C17H19MnO2 (P-1)
functional: r²SCAN+rVV10
energy above hull: 194 meV/atom
cohesive energy: 4.87 eV/atom
density: 1.54 g/cm³

stannite Cu2FeSnS4
functional: DFT-r2SCAN
mean Bader basin volume (Cu): 13.8 Å³
mean Bader basin volume (Fe): 13.1 Å³
mean Bader basin volume (Sn): 18.9 Å³
mean Bader basin volume (S): 24.5 Å³

Ba2Mn2AlF11 (P3_2)
functional: r²SCAN+U shifted to the HSE06 gap
refractive index at long wavelengths: 1.50
electronic permittivity: 2.26
refractive index at 589 nm: 1.51
birefringence at long wavelengths: 0.003
birefringence at 589 nm: 0.003
Abbe number: 87

CaNbSbO6 (P-31c)
functional: DFT-r2SCAN
volume: 13.4 Å³ per atom

KCuAlF6 (Pnma)
functional: r²SCAN+U
electrons per atom (filled shells, K 3p): 6.0
band centre from the valence band top (filled shells, K 3p): -10.35 eV
electrons per atom (filled shells, Cu 3d): 9.1
band centre from the valence band top (filled shells, Cu 3d): -2.65 eV
electrons per atom (filled shells, Al 3p): 0.5
band centre from the valence band top (filled shells, Al 3p): -4.31 eV

Y6Ge2Se3S (C2/m)
functional: DFT-r2SCAN
states at the Fermi level: 0.27 per eV per atom

Sr3LaZn4 (P4/mmm)
functional: DFT-r2SCAN
volume: 28.5 Å³ per atom

TlMnCrI6 (P312)
functional: r²SCAN+U+rVV10
electron density of states mass: 0.94 m_e
effective density of conduction states at 300 K: 2.3e+19 per cm³
distance to the next conduction band of its spin: 0.33 eV
distance to the conduction bottom of the other spin: 1.93 eV
hole mass: 0.95 m_e
hole density of states mass: 0.90 m_e